Simulation summary

Formula; Symmetry; Case; Theory; Result
TaNbO5; #6; (001) plane strained biaxially by -1.5%; DFT (PBEsol); "maximum distance from Nb to its first-shell neighbors 2.255 Å; strain perpendicular to the (001) plane 0.998 %"
Hf2ZrNbO8; #25; (001) plane strained biaxially by +0.75%; DFT (PBE); "maximum distance from Nb to its first-shell neighbors 2.054 Å; strain perpendicular to the (001) plane -0.329 %"
Nb2AsP; Imm2; -; DFT (PBEsol); maximum distance from Nb to its first-shell neighbors 2.603 Å
TiNbMoSi6; P2; +1.2% biaxial strain in the (001) plane; DFT (PBEsol); "maximum distance from Nb to its first-shell neighbors 2.768 Å; strain perpendicular to the (001) plane -0.484 %"